Formula  Space group  Theory  Average distance from the V site to the atoms in its nearest-neighbour shell [Å]
CSe2V6  C2/m, no. 12  GGA-PBEsol  2.251
AsNiV2  P21/m, no. 11  r²SCAN  2.641